Computed values

r2SCAN meta-GGA gives Hg$_{2}$OS in I$\bar{4}$2d a bulk modulus B$_{0}$ of 74 GPa.
HSE06 hybrid DFT predicts that Ag$_{2}$HgSnSe$_{4}$ in I$\bar{4}$ has a calculated minimum direct band gap of 0.54 eV and a calculated E$_{gap}$ with SO coupling of 0.45 eV.
HSE06 hybrid DFT predicts that KAg15Ga16Se24S8 in P1 has a calculated E$_{gap}$ with SO coupling of 1.60 eV, a ρ of 5.21 g/cm3 and an energy relative to competing phases of 17 meV/atom.
r²SCAN+rVV10 gives HgCd$_{2}$Te$_{2}$Se in Cmc2$_{1}$ an elastic shear modulus of 13 GPa and a modulus of elasticity of 36 GPa.
r2SCAN meta-GGA predicts that MgGaF$_{5}$ in C222$_{1}$ has an elongation of the equilibrium crystal habit of 1.04, a flatness of the Wulff polyhedron of 1.09, a fractional area of the dominant set of symmetry-equivalent faces on the Wulff polyhedron of 27 %, an average surface energy of the equilibrium crystal shape of 0.793 J/m^2, a formation energy ΔE$_{f}$ for a 5 nm crystallite of -3.217 eV/atom and a Wulff shape sphericity Ψ of 0.95.
r²SCAN+rVV10 gives Ca3N2 in R-3c a calculated VBM–CBM gap of 1.20 eV. Experimentally, Ca3N2 (α, anti-bixbyite, Ia-3) has a band gap of 1.55 eV.
r²SCAN+rVV10 gives the (210) surface of Ti3P-type Nb3Si in P42/n a workfunction of 4.04 eV.
r²SCAN+U gives NaSr9Fe5Mo5O30 in I-4 a bulk modulus B$_{0}$ of 142 GPa.
r2SCAN meta-GGA predicts that Ba$_{4}$Zn$_{3}$Al in Pmm2 has an elastic shear modulus of 11 GPa and a modulus of elasticity of 28 GPa.
a hydrogen-like model (on r²SCAN's band mass) predicts that Li incorporated on the Zn sublattice in wurtzite-derived Zn$_{3}$WN$_{4}$ (remark: a hydrogen-like estimate) has an energy separation between the deepest defect level and the nearest band edge of 0.12 eV and an acceptor transition level relative to the valence band maximum of 0.12 eV.
B3LYP gives Ba$_{8}$Sr$_{7}$Bi$_{8}$In$_{8}$ZrO$_{48}$ in P1 a formation enthalpy of -2.02 eV/atom.
r2SCAN meta-GGA predicts that ordered Mg$_{0.4}$Zn$_{0.6}$ in Cmce has a formation enthalpy of -0.10 eV/atom.
HSE06 hybrid DFT gives double perovskite Ba2MgWO6 in Fm-3m an electron complexity factor (HSE06) of 3.9, a HSE06 conduction-band effective mass in the light-mass direction of 1.21 m_0, a HSE06 conduction-band effective mass in the heavy-mass direction of 1.21 m_0, a min[E$_{CB2}$(k) − E$_{CB1}$(k)] for k near the CBM (HSE06) of 0.67 eV, an assured electron complexity factor (HSE06) of 3.9 and an assured HSE06 electron DOS effective mass of 3.01 m_0.
HSE06 (on a learned potential's structures, which DFT didn't relax again where its forces were small, with any size correction from that potential's own relaxations, and in HSE06's lattice) predicts that Na$_{2}$NiF$_{4}$ in Pbam (ion: F, by: vacancy, directions: 1) has a HSE06 migration energy for vacancy-mediated F diffusion along the most favorable pathway of 0.459 eV.
DD-RSH-CAM with spin-orbit coupling gives ordered Mg$_{0.5}$Zn$_{0.5}$S in Pna2$_{1}$ a calculated VBM–CBM gap of 4.93 eV.
r2SCAN meta-GGA predicts that Sr$_{7}$AgPd$_{24}$O$_{32}$ in Im$\bar{3}$ has a ρ of 7.93 g/cm3, an energy relative to competing phases of 6 meV/atom, a cohesive energy (E$_{coh}$) of 4.40 eV/atom and an electronic DOS g(E$_{F}$) of 0.18 per eV per atom.
r2SCAN meta-GGA predicts that CaB$_{2}$O$_{6}$ in Immm has a cell volume per atom of 12.3 Å³/atom.
r2SCAN meta-GGA gives a single hafnium impurity atom in HfW$_{15}$B$_{16}$ in C2 a dissolution energy of the dopant of -1.65 eV, a dopant solution energy at the solubility limit of 0.53 eV, an impurity relaxation volume Ω$_{rel}$ of 3.4 Å^3 and a dopant–vacancy binding energy of -0.30 eV.
HSE06 hybrid DFT gives CeHf$_{3}$O$_{8}$ in P$\bar{1}$ a cell volume per atom of 12.2 Å³/atom.
B3LYP gives Zn$_{16}$Ga$_{8}$PO$_{16}$N$_{7}$ in Pm a magnetization M of 0.00 Bohr magnetons per atom.
r2SCAN meta-GGA predicts that La32PN31 in Pm-3m has a formation enthalpy of -1.51 eV/atom.
r2SCAN meta-GGA predicts that SrCrReO6 in P312 has a bulk modulus B$_{0}$ of 103 GPa.
r2SCAN meta-GGA gives a (10$\bar{1}$) slab of Sr$_{2}$GdMoO$_{6}$ in P2$_{1}$/c (remark: perhaps lowered by a distortion) a specific surface energy of 1.03 J/m^2.
r2SCAN meta-GGA predicts that TbRhO3 in Pnma has a formation enthalpy of -2.46 eV/atom.
the study of a defect (r²SCAN, against HSE06's band edges) gives Fe incorporated on the Pd sublattice in tetragonal palladium sulfide a defect formation energy at mid-gap under the most favorable growth conditions of 0.31 eV.
r2SCAN meta-GGA gives PdHf14ZrO32 in P1 a bulk modulus B$_{0}$ of 217 GPa.
r²SCAN, against HSE06's band edges gives Pd on Bi's site in Bi2MoO6 in Aea2 a donor level below the CBM of 2.01 eV, an acceptor transition level relative to the valence band maximum of 1.20 eV, an energy separation between the deepest defect level and the nearest band edge of 1.20 eV, a defect emission peak energy of 1.18 eV and a defect capture barrier E$_{b}$ (classical) of 0.44 eV.
r2SCAN meta-GGA predicts that a (001) slab of YHfN$_{2}$ in I4$_{1}$/amd (slab: large) has a ΔE_H* (r2SCAN) of -0.57 eV.
r2SCAN meta-GGA gives Sc$_{3}$SbO$_{7}$ in C222$_{1}$ a magnetization M of 0.00 Bohr magnetons per atom.
r2SCAN meta-GGA gives Gd2Te5 in Cmcm an elastic shear modulus of 20 GPa and a modulus of elasticity of 51 GPa.
r2SCAN meta-GGA predicts that a (100) slab of CaCu$_{3}$Ir$_{4}$O$_{12}$ in Im$\bar{3}$ has a workfunction of 6.44 eV.
r2SCAN meta-GGA predicts that Ca$_{3}$HgN in Pm$\bar{3}$m has a magnetization M of 0.00 Bohr magnetons per atom.